amorphous oxide of In and Ga in the atomic ratio 3:1, O atom (bonded to 3 In; 2.72 Å from the defect) at an O vacancy holding one H (charge -1; as H on metal; the missing O was bonded to 3 In and 1 Ga; nearest metals In at 2.1 Å, Ga at 2.2 Å, In at 2.5 Å, In at 2.7 Å and In at 3.7 Å) | HSE06 on r²SCAN geometries (remark: such values missed their lab check; a learned potential made the glass; it may ionize in a larger cell; metals trap two of the electrons, and in HSE06 such forms are almost never as stable as charge +1) | C_Q(¹⁷O) 5.78 MHz
amorphous multicomponent oxide with In, Ga and Zn cations in a mole ratio of 2:2:1, O atom (bonded to 2 Ga and 1 Zn; to 2 Ga and 2 Zn without the defect; 1.62 Å from the defect) at interstitial H (charge -1; as a hydroxyl; nearest metals Zn at 2.3 Å, Zn at 2.4 Å, Ga at 2.7 Å, Zn at 2.7 Å and Ga at 2.7 Å) | HSE06 on r²SCAN geometries (remark: such values missed their lab check; a learned potential made the glass; the structure isn't a minimum in HSE06; metals trap two of the electrons, and in HSE06 such forms are almost never as stable as charge +1; the sign means little, as η is near 1) | C_Q(¹⁷O) -3.74 MHz
amorphous InGaZnO4 of low density (4.75 g/cm³), O atom (neighbours Zn at 2.00 Å (which has 4 O), In at 2.03 Å (6 O), In at 2.09 Å (5 O); 3.78 Å from the defect) at an O vacancy (charge 0; the missing O was bonded to 3 In; nearest metals In at 1.9 Å, In at 2.1 Å, In at 2.4 Å, Ga at 3.3 Å and Ga at 3.6 Å) | DFT (r2SCAN) (remark: such values missed their lab check; a learned potential made the glass) | C_Q(¹⁷O) 3.95 MHz | electric-field-gradient (EFG) asymmetry η 0.54
amorphous In-Ga-Zn oxide (In:Ga:Zn = 1:3:2), O atom (bonded to 3 In and 1 Zn; 3.13 Å from the defect) at an O vacancy holding one H (charge -1; as H on metal; the missing O was bonded to 1 In and 2 Ga; nearest metals Ga at 1.5 Å, Ga at 1.7 Å, In at 2.7 Å, Zn at 3.1 Å and In at 3.5 Å) | HSE06 on r²SCAN geometries (remark: such values missed their lab check; a learned potential made the glass; metals trap two of the electrons, and in HSE06 such forms are almost never as stable as charge +1) | C_Q(¹⁷O) -2.03 MHz
amorphous In-Ga-Zn oxide (In:Ga:Zn = 3:1:2), O atom (bonded to 3 In and 1 Zn; 3.23 Å from the defect) at interstitial H (charge -1; as H on metal; nearest metals Zn at 1.7 Å, In at 1.9 Å, In at 2.8 Å, Zn at 3.0 Å and Zn at 3.2 Å) | DFT (r2SCAN) (remark: such values missed their lab check; a learned potential made the glass; usually not the lowest form at this charge; includes a lasting rearrangement of the glass) | C_Q(¹⁷O) 1.33 MHz | electric-field-gradient (EFG) asymmetry η 0.76
amorphous In-Zn oxide (In:Zn = 1:3), O atom (bonded to 1 In and 3 Zn; 2.80 Å from the defect) at interstitial H (charge -1; as H on metal; nearest metals Zn at 1.7 Å, Zn at 1.7 Å, Zn at 2.6 Å, In at 3.0 Å and Zn at 3.1 Å) | HSE06 on r²SCAN geometries (remark: such values missed their lab check; a learned potential made the glass; usually not the lowest form at this charge; includes a lasting rearrangement of the glass) | C_Q(¹⁷O) 2.81 MHz
amorphous multicomponent oxide with In, Ga and Zn cations in a mole ratio of 1:3:6, O atom (bonded to 1 In, 1 Ga and 2 Zn; 2.48 Å from the defect) at interstitial H (charge +1; as a hydroxyl; nearest metals Ga at 2.4 Å, Zn at 2.4 Å, Ga at 2.6 Å, In at 2.9 Å and Ga at 3.1 Å) | LAK on r²SCAN geometries (remark: such values missed their lab check; a learned potential made the glass) | C_Q(¹⁷O) 2.52 MHz
amorphous multicomponent oxide with In, Ga and Zn cations in a mole ratio of 1:1:2, O atom (bonded to 1 Ga and 2 Zn at 1.89 to 1.95 Å), defect-free, quenched sample 4 | r²SCAN with semicore states (remark: such values missed their lab check; a learned potential made the glass) | C_Q(¹⁷O) 4.86 MHz
amorphous oxide of In and Zn in the atomic ratio 1:1, O atom (bonded to 4 In; 3.32 Å from the defect) at interstitial H (charge +1; as a hydroxyl; nearest metals Zn at 2.4 Å, In at 2.5 Å, Zn at 2.6 Å, In at 2.7 Å and Zn at 2.7 Å) | LAK on r²SCAN geometries (remark: such values missed their lab check; a learned potential made the glass; includes a lasting rearrangement of the glass) | C_Q(¹⁷O) -1.49 MHz
amorphous oxide of In and Ga in the atomic ratio 1:1, O atom (bonded to 3 In and 1 Ga; 3.97 Å from the defect) at interstitial H (charge -1; as a hydroxyl; nearest metals Ga at 2.5 Å, In at 2.7 Å, Ga at 2.8 Å, In at 3.1 Å and Ga at 3.3 Å) | DFT (r2SCAN) (remark: such values missed their lab check; a learned potential made the glass; it may ionize in a larger cell; metals trap two of the electrons, and in HSE06 such forms are almost never as stable as charge +1; includes a lasting rearrangement of the glass; the sign means little, as η is near 1) | C_Q(¹⁷O) 3.01 MHz | electric-field-gradient (EFG) asymmetry η 1
amorphous oxide of Ga and Zn in the atomic ratio 5:1, O atom (bonded to 3 Ga and 1 Zn; 2.75 Å from the defect) at an O vacancy (charge 0; the missing O was bonded to 2 Ga and 2 Zn; nearest metals Ga at 1.5 Å, Ga at 1.7 Å, Zn at 2.5 Å, Zn at 2.6 Å and Ga at 3.3 Å) | LAK on r²SCAN geometries (remark: such values missed their lab check; a learned potential made the glass; the sign means little, as η is near 1) | C_Q(¹⁷O) 2.32 MHz
amorphous In-Ga-Zn oxide (In:Ga:Zn = 4:1:1), O atom (bonded to 3 In and 1 Zn; 3.67 Å from the defect) at interstitial H (charge +1; as a hydroxyl; nearest metals In at 2.7 Å, In at 2.8 Å, In at 2.9 Å, In at 3.0 Å and In at 3.1 Å) | LAK on r²SCAN geometries (remark: such values missed their lab check; a learned potential made the glass; includes a lasting rearrangement of the glass) | C_Q(¹⁷O) -1.81 MHz